Computed values

NbCrN/Ge(001) Schottky junction / r2SCAN with HSE06 band edges (remark: this method failed its lab check) / n-type barrier height: 0.55 eV / p-type barrier height: 0.11 eV
RhO₂/Si(001) Schottky junction / r2SCAN with HSE06 band edges (remark: this method failed its lab check) / n-type barrier height: 0.62 eV / p-type barrier height: 0.50 eV
TiPt₃/ZnO(0001) Schottky junction / r2SCAN with HSE06 band edges (remark: this method failed its lab check) / n-type barrier height: -0.46 eV / p-type barrier height: 2.96 eV
P4̄m2 AlInP₂(112) [zincblende (110)] covered by Fm3̄m LaBi(100) / r2SCAN+rVV10 with HSE06 band edges (remark: this method failed a lab check: a barrier's change between two metals on one substrate) / n-type barrier height: 0.93 eV / p-type barrier height: 1.26 eV
Cu(001)/GaN(101̄0) stack / r2SCAN+rVV10 with HSE06 band edges / n-type barrier height: 1.47 eV; vs experiment: Cu on GaN: Schottky barrier for electrons = 1.15 eV (n-type, ideality factor 1.04)
Ti₀.₈Zn₀.₂O₁.₈/WS₂ monolayer interface / r2SCAN with hybrid band edges (remark: a learned potential made the glass; this method failed its lab check) / electron barrier height: 0.301 eV / hole barrier height: 2.275 eV
Fd3̄m La₂Zr₂O₇(110) covered by Fm3̄m LaH₂(110) / r2SCAN+rVV10 with HSE06 band edges (remark: this method failed a lab check: a barrier's change between two metals on one substrate) / n-type barrier height: 1.07 eV / p-type barrier height: 4.48 eV
P4/nmm LaSF(001) covered by Pm3̄n V₃Si(100) / r2SCAN+rVV10 with HSE06 band edges (remark: this method failed a lab check: a barrier's change between two metals on one substrate) / n-type barrier height: -0.09 eV / p-type barrier height: 2.45 eV
ScAl₃/ZnO(0001) Schottky junction / r2SCAN with HSE06 band edges (remark: this method failed its lab check) / n-type barrier height: -0.62 eV / p-type barrier height: 3.12 eV
TiAl₂/4H-SiC(0001̄) Schottky junction / r2SCAN with HSE06 band edges (remark: this method failed its lab check) / n-type barrier height: 1.78 eV / p-type barrier height: 1.36 eV
O interstitial at the CoSi₂/Si interface with CoSi₂(110) ∥ Si(110), 1.59 × 10¹⁴ atoms per square centimeter / DFT-HSE06 (remark: this method puts another site lower; an idealized interface; the same calculation in r2SCAN failed its lab check) / electron barrier height: 0.44 eV / barrier height for hole injection from the contact: 0.71 eV
Ta2Si on Si(001), with segregated Mg / r2SCAN with HSE06 band edges (remark: this method failed its lab check) / n-type barrier height: 0.34 eV / p-type barrier height: 0.78 eV
I4̄2d SiO₂(100) covered by Pm3̄m NiAl(110) / r2SCAN+rVV10 with HSE06 band edges (remark: this method failed a lab check: a barrier's change between two metals on one substrate) / n-type barrier height: 3.03 eV / p-type barrier height: 4.80 eV
Nb(110)/YF₃(111) stack / r2SCAN+rVV10 with HSE06 band edges / n-type barrier height: 3.41 eV
Er₃Si₅/Si(110) Schottky junction / r2SCAN with HSE06 band edges (remark: 4f levels left out) / n-type barrier height: 0.66 eV / p-type barrier height: 0.46 eV
SrGe/AlGaSb₂(110) Schottky junction / r2SCAN with HSE06 band edges (remark: this method failed its lab check) / n-type barrier height: 0.49 eV / p-type barrier height: 0.35 eV
Al₀.₅Ca₀.₅O₀.₉₁N₀.₂₃/Si₃Ge interface / r2SCAN with hybrid band edges (remark: a learned potential made the glass; this method failed its lab check) / electron barrier height: 1.455 eV / hole barrier height: 1.947 eV
ZrCu₅/diamond(001) Schottky junction / r2SCAN with HSE06 band edges (remark: this method failed its lab check) / n-type barrier height: 3.94 eV / p-type barrier height: 1.36 eV
I4/mmm In(101) on I-42d AgAlS2(101) / r2SCAN+rVV10 with HSE06 band edges (remark: this method failed a lab check: a barrier's change between two metals on one substrate) / n-type barrier height: 1.56 eV / p-type barrier height: 1.64 eV
PtSi/Si(111) Schottky junction, with Ti segregation / r2SCAN with HSE06 band edges (remark: this method failed its lab check) / n-type barrier height: 0.51 eV / p-type barrier height: 0.61 eV
Pt on InAs(001) / r2SCAN with HSE06 band edges (remark: this method failed a lab check: a barrier's change between two contacts on one III–V crystal; this method failed a lab check: a barrier's change between two nitrides or other such compounds on Si or Ge) / n-type barrier height: -0.35 eV / p-type barrier height: 0.60 eV
P-6m2 WN(0001) on P63mc MgTe(11-20) / r2SCAN+rVV10 with HSE06 band edges (remark: this method failed a lab check: a barrier's change between two metals on one substrate) / n-type barrier height: 0.76 eV / p-type barrier height: 2.35 eV
Hf₂Ga₃/AlN(0001̄) Schottky junction / r2SCAN with HSE06 band edges (remark: this method failed its lab check) / n-type barrier height: 2.92 eV / p-type barrier height: 2.69 eV
Y₃Si₅/Si(110) Schottky junction, with Ga segregation / r2SCAN with HSE06 band edges (remark: this method failed its lab check) / n-type barrier height: 0.62 eV / p-type barrier height: 0.50 eV